[WC] ordered Sn₀.₅Ge₀.₅S₂, two-dimensional crystal, +1% uniaxial strain in its plane, at right angles to a shortest lattice vector: electron affinity = 5.94 eV
[LAK] SnSSe, two-dimensional crystal: electron affinity = 4.90 eV
[LDA+SOC] Ge2SeTe, sheet, -2% uniaxial strain in its plane, at right angles to a shortest lattice vector: electron affinity = 3.93 eV
[vdW-DF-cx] GeBi₂Te₄, two-dimensional crystal, +1% biaxial strain in its plane (remark: doubtful): electron affinity = 5.05 eV
[GGA-PBE] MoSe₂ (molybdenum diselenide), two-dimensional crystal: electron affinity = 3.85 eV
[r²SCAN] CdTeMoO₆, two-dimensional crystal, +3% uniaxial strain in its plane, at right angles to a shortest lattice vector, other dimensions held: electron affinity = 4.75 eV
[GGA-PBEsol] BiSbS₃, two-dimensional crystal (remark: doubtful): electron affinity = 5.33 eV
[revTPSS] CdSeMoO₆, two-dimensional crystal: electron affinity = 4.98 eV
[GGA-PBEsol] Ga₃As₂N, two-dimensional crystal: electron affinity = 4.48 eV
[GGA-PBEsol] WSTe, sheet (remark: doubtful): electron affinity = 3.08 eV
[r²SCAN] ordered WSe₁.₅S₀.₅, two-dimensional crystal, +2% biaxial strain in its plane: electron affinity = 4.06 eV
[SCAN] ordered CdS₀.₅Se₀.₅, two-dimensional crystal (remark: doubtful): electron affinity = 4.61 eV